Calculated properties

An O atom (bonded to 1 In, 1 Ga and 2 Zn; 3.19 Å from the defect) at an O vacancy holding one H (charge -1; as H on metal; the missing O was bonded to 2 Ga and 1 Zn; nearest metals Ga at 1.5 Å, Ga at 1.7 Å, Zn at 2.1 Å, Zn at 3.2 Å and Zn at 3.4 Å) in In-Ga-Zn oxide (amorphous, 1:1:2 metal atomic ratio) was studied in r2SCAN (remark: not checked against measurements; a learned potential made the glass; metals trap two of the electrons, and in HSE06 such forms are almost never as stable as charge +1; without the cell's charged background, about 0.2 eV higher per unit of positive charge; with the core hole its sign may differ), where its initial-state O 1s binding-energy shift (relative to its element's mean in the defect-free film) equals -0.10 eV and its initial-state O 1s binding-energy shift (relative to the same atom without the defect) equals -0.33 eV.
Within r2SCAN, an O atom (bonded to 3 In and 1 Ga; 2.77 Å from the defect) at an O vacancy holding two H (charge +2; as one H on metal and a hydroxyl; the missing O was bonded to 4 In; nearest metals In at 2.1 Å, In at 2.5 Å, In at 2.6 Å, In at 3.1 Å and In at 3.7 Å) in In-Ga-Zn oxide (amorphous, 3:1:1 metal atomic ratio) (remark: not checked against measurements; a learned potential made the glass; without the cell's charged background, about 0.2 eV higher per unit of positive charge; with the core hole its sign may differ) is found to have an initial-state O 1s binding-energy shift (relative to its element's mean in the defect-free film) of 0.86 eV and an initial-state O 1s binding-energy shift (relative to the same atom without the defect) of 0.23 eV.
An O atom (bonded to 3 Ga; 2.74 Å from the defect) at an O vacancy (charge +2; the missing O was bonded to 3 Ga; nearest metals Ga at 1.8 Å, Ga at 2.5 Å, Ga at 2.5 Å, Ga at 2.5 Å and Ga at 3.1 Å) in amorphous-phase Ga<sub>2</sub>O<sub>3</sub> was studied in r2SCAN (remark: not checked against measurements; a learned potential made the glass; includes a lasting rearrangement of the glass; without the cell's charged background, about 0.2 eV higher per unit of positive charge; with the core hole its sign may differ), where its initial-state O 1s binding-energy shift (relative to its element's mean in the defect-free film) equals 0.22 eV and its initial-state O 1s binding-energy shift (relative to the same atom without the defect) equals 0.03 eV.
Within r2SCAN, an O atom (bonded to 1 In and 2 Ga; 2.88 Å from the defect) at interstitial H (charge -1; as H on metal; nearest metals Zn at 1.7 Å, Zn at 1.7 Å, Ga at 2.6 Å, Ga at 3.1 Å and In at 3.3 Å) in In-Ga-Zn oxide (amorphous, 1:4:1 metal atomic ratio) (remark: not checked against measurements; a learned potential made the glass; usually not the lowest form at this charge; without the cell's charged background, about 0.2 eV higher per unit of positive charge; with the core hole its sign may differ) is found to have an initial-state O 1s binding-energy shift (relative to its element's mean in the defect-free film) of -0.35 eV and an initial-state O 1s binding-energy shift (relative to the same atom without the defect) of -0.04 eV.